- C₁₃H₁₁Cl₂NO₄ [#2]: r²SCAN+rVV10 volume per atom 10 Å^3/atom
- Sr₃Mg₅Zn₆ [#71]: r²SCAN imaginary part of the interband dielectric function at 3 eV 8.6, imaginary part of the interband dielectric function at 5 eV 2.7
- BaHgPaCl₆ [#163]: r²SCAN+rVV10 on-site magnetic moment m_Pa 0.93 Bohr magnetons
- La₄MgZn [#123]: r²SCAN on-site magnetic moment m_Mg -0.09 Bohr magnetons, on-site magnetic moment m_Zn -0.07 Bohr magnetons
- Rh4Ga3Sn [I4/mmm]: r²SCAN worst-axis resistivity scaling figure of merit ρ_0 × λ 16.1 ×10⁻¹⁶ Ω m²
- Cs2SiTe2Se [C2/m]: r²SCAN+rVV10 VB1–VB2 splitting 0.00 eV
- Y₂NS [#160]: HSE theoretical energy band gap 0.0 eV
- Fr4PdSi2O7 [P-1]: r²SCAN average Fr Bader charge 0.88 e, average Pd Bader charge 0.74 e, average Si Bader charge 3.29 e, average O Bader charge -1.55 e
- Al₂Si₂O₅(OH)₄ [#9]: r²SCAN+rVV10 shifted to the HSE06 gap zero-frequency electronic refractive index 1.55, optical permittivity ε_opt 2.41, real refractive index (589 nm) 1.56, birefringence Δn at long wavelengths 0.019, birefringence value (Δn) at λ = 589 nm 0.020, Abbe number (ν_d) 90 [measured: refractive index 1.56 (dickite, at 589 nm, single listed value), size of the birefringence 0.006 (nacrite)]
- Pd₃GeSe [#26]: HSE theoretical energy band gap 0.0 eV
- Cs₂HgWCl₆ [#166]: r²SCAN+U+rVV10 in-plane electron effective mass m*_ab 28 mₑ
- HgInVCl₆ [#5]: r²SCAN+U+rVV10 largest magnetic moment from the spin density integrated over an atomic sphere 1.76 Bohr magnetons
- Mn₂CoSi [#139]: r²SCAN free-carrier plasma frequency 3.05 eV, root mean square (RMS) electron velocity on the Fermi surface 3.64 ×10⁵ m/s, ρλ 20.2 ×10⁻¹⁶ Ω m², lowest plasma frequency ω_p 2.76 eV, ħω_p (max) 3.18 eV, ρ × λ (best axis) 18.7 ×10⁻¹⁶ Ω m²
- β-Mn2V2O7 [C2/m]: HSE theoretical minimum direct band gap 2.18 eV [measured: Mn2V2O7 (phase not stated): smallest direct gap 1.75 eV (film, optical direct transition)]
- BaH2TeO2F4 [Pmn21]: r²SCAN H quadrupolar coupling magnitude 0.249 MHz, highest H NQR frequency 0.192 MHz, EFG tensor eigenvalue V_zz for Te -40.8 ×10²¹ V/m², EFG asymmetry (Te) 0.48, EFG tensor eigenvalue V_zz for O 10.8 ×10²¹ V/m², EFG asymmetry (O) 0.99
- Li₃CrH₇ [#8]: r²SCAN volume per atom 8 Å^3/atom
- potassium pentazolate (KN₅) [#62]: r²SCAN formation enthalpy 0.0 eV/atom
- NiMn₂O₆ [#12]: r²SCAN+U+rVV10 C44 12.7 GPa, C55 12.9 GPa, C66 149 GPa, C15 5.2 GPa, C25 -5.5 GPa, C35 -0.2 GPa
- Y₃VO₆ [#148]: r²SCAN+U C11 232 GPa, C12 147 GPa, C13 124 GPa, C33 193 GPa, C44 42.8 GPa, C14 -19.2 GPa
- K2PdF5 [P4/mmm]: r²SCAN average Bader volume of K 20.3 Å³, average Bader volume of Pd 11.6 Å³, average Bader volume of F 15.6 Å³
- VCr3Al2 [P4mm]: r²SCAN closest V–Cr contact distance 2.48 angstrom, closest Cr–Cr contact distance 2.51 angstrom, closest Cr–Al contact distance 2.64 angstrom, closest V–Al contact distance 2.67 angstrom
- Zr₆Ru₅Pd [#71]: r²SCAN average Bader volume of Zr 13.3 Å³, average Bader volume of Ru 21.9 Å³, average Bader volume of Pd 20.7 Å³
- BaAgSn₂S₄ [#63]: r²SCAN+rVV10 R at λ = 450 nm 37 %, R at λ = 550 nm 33 %, R at λ = 633 nm 31 %, R at λ = 650 nm 30 %
- CoNi₄Zn₅ [#123]: r²SCAN on-site magnetic moment m_Co 1.61 Bohr magnetons